{"compound": "fluorinated monoclinic HfO₂(001), 7.6 nm⁻² bridging F, then 5.7 nm⁻² O swapped for 2 F each", "system": "recoil ejection of HfF from the surface, HfF given 7.658 eV along the outward surface normal as one unit, bound by 2 Hf-O and 5 Hf-F bonds, Hf 1.61 Å beneath the top atom, 1.06 nm² cell, T = 0 K, one MD run, leaving fragment counted as the kicked atoms and any ligands that stayed on them, without those that detached", "method": "r2SCAN molecular dynamics", "remark": "may be off, as the trajectory didn't conserve energy well", "sum of the atomic-sphere magnetic moments of the departing fragment at 242.04 fs [Bohr magnetons]": 0.00, "sum of the atomic-sphere magnetic moments of the departing fragment at 308.03 fs [Bohr magnetons]": 0.00}